LDA predicts that the (10-10) surface of Nb6C5N (P-31m) (13.8 Å film) has a density of states within about 0.2 eV of the Fermi level of 0.547 states/eV per atom.